DFT results

When GaIr4Mg4P (space group #5) is calculated with r2SCAN, the bulk modulus is 121 GPa.

When BaCsSbSe4 (space group #11) is calculated with PBE, the volume is 39.2 Å³ per atom.